r2SCAN+rVV10 predicts that C6H4N3NaO3S (P21/c) has a theoretical direct band gap of 3.57 eV.

r²SCAN predicts that SmCuS2 (P21/c) has an energy separation between the two highest valence bands of 0.00 eV.

r²SCAN gives ZrNiGe (P21/m) a Zr 4d partial density of states at the Fermi level per eV per Zr atom of 0.42, a Ni 3d partial density of states at the Fermi level per eV per Ni atom of 0.30, a Ge 4s partial density of states at the Fermi level per eV per Ge atom of 0.006 and a Ge 4p partial density of states at the Fermi level per eV per Ge atom of 0.094.

r²SCAN predicts that CoPd4Au (Pmmm) has an interband contribution to ε_2 at 3 eV of 11 and an interband contribution to ε_2 at 5 eV of 5.2.

r²SCAN gives YNi₄Au (F-43m, #216) a mean Y Bader volume of 13.0 Å3, a mean Ni Bader volume of 12.5 Å3 and a mean Au Bader volume of 20.1 Å3.

r2SCAN+U gives Sr₃CoRuO₆ (C2/c, #15) an EFG V_zz (Co) of -5.59 ×10²¹ V/m², a Co quadrupolar asymmetry parameter η_Q of 0.78, a magnitude of the Co quadrupole coupling constant of 56.8 MHz, a highest zero-field quadrupole resonance frequency of the Co nuclei of 11.4 MHz, an EFG V_zz (Ru) of 11.9 ×10²¹ V/m² and a Ru quadrupolar asymmetry parameter η_Q of 0.18.

r²SCAN gives CdZn₂(PO₄)₂ (P-1, #2) an EFG V_zz (P) of -1.34 ×10²¹ V/m² and a P quadrupolar asymmetry parameter η_Q of 0.58.

r²SCAN gives TlFeNpO₆ (P-31c, #163) a conduction-band density-of-states effective mass of 1.4 mₑ, an effective density of states for electrons at T = 300 K of 4.2e+19 cm⁻³, an energy offset of the next same-spin conduction band of 0.35 eV, a m_h* of 22 mₑ, a hole density-of-states effective mass of 18 mₑ and an effective density of states in the valence band at 300 K of 2e+21 cm⁻³.

r²SCAN predicts that CeNbGe3 (P63/mmc) has a plasma frequency of 2.15 eV, a r.m.s. Fermi speed of 2.83 ×10⁵ m/s, an interconnect figure of merit ρλ of 35.4 ×10⁻¹⁶ Ω m², an ω_p,min of 1.99 eV, a Drude plasma energy (maximum over directions) of 2.44 eV and a best-axis ρλ of 30.2 ×10⁻¹⁶ Ω m².

r²SCAN predicts that MnCu₆Ge₂ (C2/m, #12) has a V/N of 13.1 A^3/atom.

r²SCAN gives Ag₃TeS (R-3, #148) a S 3p orbital occupancy per atom of 4.5 and a S 3p-band center vs. E_F (occupied states) of -3.62 eV.

r²SCAN gives ScZnSn (P6₃/mmc, #194) a closest Zn–Zn contact distance of 2.61 Å, a closest Zn–Sn contact distance of 2.64 Å, a closest Sc–Zn contact distance of 2.84 Å and a closest Sc–Sn contact distance of 3.01 Å.

r2SCAN+rVV10 predicts that Re₂BrCl₈ (C2/m, #12) has a theoretical energy band gap of 0.00 eV.

r²SCAN predicts that Ag3Au2Ga (Pmm2) has a reflectivity (450 nm) of 65 %, a reflectivity (550 nm) of 65 %, a reflectivity (633 nm) of 75 % and a reflectivity (650 nm) of 77 %.

r²SCAN predicts that SrEuAl3O7 (Cmm2) has an O 2p orbital occupancy per atom of 5.2 and an occupied O 2p band center relative to the valence band maximum of -1.98 eV.

r²SCAN predicts that TiCrAs (P-62m, #189) has a density of electronic states at ε_F of 0.68 per eV per atom.